Y3VPd12 (P4/mmm, tetragonal); DFT (r2SCAN) (remark: metallic, and in good metals electrons carry most of the heat); Pugh ratio (K/G): 2.30; vl: 4.78 km s⁻¹; transverse acoustic velocity: 2.51 km s⁻¹; average elastic wave velocity vm: 2.81 km s⁻¹; Debye temperature: 328 K; lower limit of lattice thermal conductivity: 0.84 W/(m K)
RbKNaBi (P6_3mc, hexagonal); r2SCAN+rVV10 shifted to the HSE06 gap; no(589 nm): 3.51; index of refraction for c-polarized light (589 nm): 3.34
SrMo2O4(AsO4)2 (P2_1/c, monoclinic); DFT (r2SCAN); elastic stiffness C11: 195 GPa; elastic stiffness C12: 34.7 GPa; elastic stiffness C13: 41.1 GPa; elastic stiffness C22: 76.5 GPa; elastic stiffness C23: 33.8 GPa; elastic stiffness C33: 95.9 GPa
CsTl2NpBr8 (P2/m, monoclinic); r2SCAN+U; V/N: 41 Å³ per atom
V2MoCo (P4/mmm, tetragonal); DFT (r2SCAN); magnetic moment on the molybdenum atom: -0.05 μ_B; magnetic moment on the cobalt atom: 1.48 μ_B
BaSr2WN4 (Pmn21); DFT (r2SCAN); mean net atomic charge of Ba from Bader analysis: 1.41 e; mean net atomic charge of Sr from Bader analysis: 1.49 e; mean net atomic charge of W from Bader analysis: 2.36 e; mean net atomic charge of N from Bader analysis: -1.69 e
Pd3ZnIn3 (R-3m, rhombohedral); DFT (r2SCAN); Vzz(Pd): 2.13 ×10²¹ V/m²; EFG asymmetry parameter η at the Pd site: 0.38; unsigned quadrupole coupling constant (QCC) of Pd: 34.1 MHz; highest pure quadrupole resonance frequency of palladium: 9.95 MHz; Vzz(Zn): 4.93 ×10²¹ V/m²; EFG asymmetry parameter η at the Zn site: 0.00
Ba2BiNbO6 (R-3, rhombohedral); DFT (r2SCAN); crystal density: 7.08 g/cm³
Ti2FeNi9 (P4/mmm, tetragonal); DFT (r2SCAN) (remark: metallic, and in good metals electrons carry most of the heat); Pugh ratio (K/G): 1.99; vl: 6.51 km s⁻¹; transverse acoustic velocity: 3.57 km s⁻¹; average elastic wave velocity vm: 3.98 km s⁻¹; Debye temperature: 530 K; lower limit of lattice thermal conductivity: 1.5 W/(m K)
Y3Mg3Pt2Ag (P-62m, hexagonal); DFT (r2SCAN); Vzz(Ag): 2.87 ×10²¹ V/m²; EFG asymmetry parameter η at the Ag site: 0.00
ordered Ba0.5Sr0.5Al2O4 (P-31m, trigonal); DFT (r2SCAN); V/N: 14 Å³ per atom
LaNi2Pt3 (P6/mmm, hexagonal); DFT (r2SCAN); interband imaginary permittivity ε″ at 3 eV: 15; interband imaginary permittivity ε″ at 5 eV: 6.0
Zr2Pd9Te (P4/mmm, tetragonal); DFT (r2SCAN); CIELAB lightness L*: 81; color coordinate a*: -2; CIELAB b*: 0.00; C* value in CIELAB color space: 2
Y3In2Al (Cmmm, orthorhombic); DFT (r2SCAN); interband imaginary permittivity ε″ at 3 eV: 12; interband imaginary permittivity ε″ at 5 eV: 5.1
YZn2P2 (P-3m1, trigonal); DFT (r2SCAN); shear elastic modulus: 41.2 GPa; tensile modulus: 107 GPa; Poisson's ratio σ: 0.30; crystal density: 5.06 g/cm³; B: 90.2 GPa; elastic anisotropy index Aᵁ: 0.50
Ba8Pd3P (R-3m, rhombohedral); r2SCAN+rVV10; shear elastic modulus: 5.7 GPa; tensile modulus: 15.1 GPa; Poisson's ratio σ: 0.32; crystal density: 4.32 g/cm³; B: 13.6 GPa; elastic anisotropy index Aᵁ: 1.3
KAg3Se2 (C2/m, monoclinic); DFT (r2SCAN); hole mass along the b-axis: 0.29 m₀; mh* (2° from c*): 2.5 m₀; mh at 2° to [100]: 6.6 m₀
LiNpF6 (Fm-3m, cubic); hybrid DFT (HSE06); calculated min. direct gap: 3.44 eV
Ca3Ni2V3O12 (I-42d, tetragonal); r2SCAN+U; V–O nearest-neighbor distance: 1.72 Å; Ni–O nearest-neighbor distance: 2.03 Å; Ca–O nearest-neighbor distance: 2.34 Å
TlIn4I5 (R-3m); r2SCAN+rVV10; calculated min. direct gap: 1.36 eV; bandgap calculated with spin–orbit coupling (SOC): 1.26 eV
K3AgF7 (Cm, monoclinic); DFT (r2SCAN); magnetic moment on the silver atom: 0.37 μ_B
Cu3AsO4 (I-42m, tetragonal); DFT (r2SCAN); interband imaginary permittivity ε″ at 3 eV: 1.6; interband imaginary permittivity ε″ at 5 eV: 2.3
SnCl4·2H2O (Pbcn, orthorhombic); r2SCAN+SOC; magnitude of the valence-band spin splitting: 0.00 meV; linear spin-splitting coefficient for holes: 0.00 eV Å; spin-orbit-induced spin splitting in the conduction band: 0.00 meV; SOC-induced spin-splitting parameter α (conduction band): 0.00 eV Å
BaCuScSe3 (Cmcm, orthorhombic); r2SCAN+SOC; r2SCAN band gap with spin-orbit coupling: 0.82 eV